Simulation summary

Crystal; Case; Method; Remark; Result
bilayer of a-Al2O3 on top of a-InGaZnO4; "O atom (bonded to 1 W at 1.82 Å, 1 Ga at 1.94 Å and 1 In at 2.40 Å; bonded to the added W; 2.5 Å into the amorphous InGaZnO4 from the interface) at W on Ga's site with added F (charge +2; at the interface) in a stack"; HSE06 ΔSCF; "atoms' shifts narrowly missed their lab check; one small model of the interface; includes a wider rearrangement of the stack; atoms move off their sites"; defect-induced shift in the O 1s binding energy of the same atom 1.65 eV
hexagonal boron nitride; (O_{N} + C_{B}) complex, at the measured lattice, charge 0, atom: O with 2 B at 1.39 Å, part of the defect; r2SCAN ΔSCF; such values missed their lab check; "O 1s core-level binding energy shift relative to substitutional O on the N site in charge state +1 -4.18 eV; initial-state O 1s binding-energy shift with respect to the O_N defect with charge +1 -4.05 eV; final-state component of the O 1s CLS (vs. O_N with q = +1) -0.13 eV"
Al2O3 on (0001) GaN; "O atom (bonded to 3 Al at 1.73 to 1.86 Å; 3.0 Å from the defect's centre; 2.9 Å into the amorphous Al2O3 from the interface at the Ga face (0001) of GaN) at an O vacancy with added H (charge +1; 0.7 Å into the amorphous Al2O3 from the interface at the Ga face (0001) of GaN) in a stack"; r2SCAN ΔSCF on HSE06 geometries; "atoms' shifts narrowly missed their lab check; one small model of the interface; the glass has partly ordered"; O 1s chemical shift from the average binding energy in the bulk-like region of the amorphous Al2O3 in the absence of the defect -0.06 eV
amorphous Ga-Zn mixed oxide with a molar Ga-to-Zn ratio of 1:5; "O atom (of a hydroxyl; neighbours Zn at 2.06 Å (which has 5 O), Zn at 2.07 Å (4 O), Zn at 2.10 Å (3 O); H at 0.970 Å; 0.97 Å from the defect) at interstitial H (charge -1; as a hydroxyl; nearest metals Zn at 2.3 Å, Zn at 2.3 Å, Zn at 2.4 Å, Zn at 2.4 Å and Zn at 2.5 Å)"; r2SCAN ΔSCF; "a learned potential made the glass; it may ionize in a larger cell; metals trap two of the electrons, and in HSE06 such forms are almost never as stable as charge +1; includes a lasting rearrangement of the glass; without the cell's charged background, about 0.2 eV higher per unit of positive charge"; O 1s XPS binding energy shift vs. the mean over O atoms in the defect-free film 0.64 eV
a-Al2O3 between two Mo(110) contacts (6.2 extra O/nm²); "O atom (bonded to 3 Al at 1.74 to 1.93 Å; 2.8 Å from the defect's centre; 3.1 Å into the amorphous Al2O3 from the electrode's outer plane) at H on O's site (1.0 Å outside the electrode's outer plane) in a stack"; LAK ΔSCF on r2SCAN geometries; "atoms' shifts narrowly missed their lab check; one small model of the interface; the stack has a lower, rebuilt form"; defect-induced shift in the O 1s binding energy of the same atom 0.03 eV
rhombohedral perovskite lanthanum aluminate; (V_{Al} + Si_{Al}) complex, charge -2, atom: O with 1 Al at 1.81 Å and 4 La at 2.40 to 2.71 Å, 2.0 Å from the defect; HSE06 ΔSCF on r2SCAN geometries; such values missed their lab check; O 1s core-electron binding energy shift (ΔCEBE) relative to the pristine lattice -1.08 eV
SiO2/Si(111) stack; "O atom (bonded to 1 H at 0.96 Å and 1 Si at 1.61 Å with an angle of 115°; 3.1 Å from the defect's centre; 4.5 Å into the amorphous SiO2 from the interface) at a Si dangling bond (backed by two O and one Si) with added F (charge 0; 1.6 Å into the amorphous SiO2 from the interface) in a stack"; HSE06 ΔSCF; "atoms' shifts narrowly missed their lab check; one small model of the interface"; defect-induced shift in the O 1s binding energy of the same atom -0.45 eV
α-cristobalite SiO2(101) with 2.4 OSiMe3 and 2.4 OH per nm²; "O atom (in a molecule with no bond to the surface; bonded to H and S; donating an H bond to O) of intact adsorbed MeSO3H, coverage 0.61 per nm²"; PBEsol ΔSCF on r2SCAN+rVV10 geometries; "not checked against measurements; one of several forms of this termination"; core-level O 1s binding-energy shift (relative to O bonded to H and S in gaseous MeSO3H) -1.85 eV